DFT results

crystal; symmetry; case; functional; density of states within about 0.4 eV of the Fermi level [states/eV per atom]
Co3Al3Si4; Im-3m; Zn_Al, 1 in 12; r2SCAN-L; 0.296